PBEsol ΔSCF on r2SCAN+rVV10 geometries run on NH-terminated TiN(111) (1 ML of NH on the sites of the next N layer), Ti atom (in Cl3Ti; bonded to 3 Cl, and to 3 N of the surface) of the adsorbed product of the step N-H* + TiCl4 → N-TiCl3* + HCl, surface concentration Γ = 1.08 nm⁻² (remark: its lab check passed, but had no case like this; an idealized termination; the product may have lower forms; less sure for a transition metal in a compound) finished: Ti 2p3/2 BE shift from the substrate signal = 0.94 eV
RPBE ΔSCF on r2SCAN+rVV10 geometries run on bare C54-TiSi2(001), surface Ti atom (bonded to 7 Si, and to C of the adsorbate; level with the adsorbate-free surface's top heavy atom) beside intact adsorbed SiMe3(NHSiMe3), coverage 0.64 per nm² (remark: its lab check passed, but had no case like this; the thin slab distorts; the surface is metastable, as it has a lower form; a bond of the surface opens) finished: Ti 2p3/2 BE shift from the substrate signal = 0.52 eV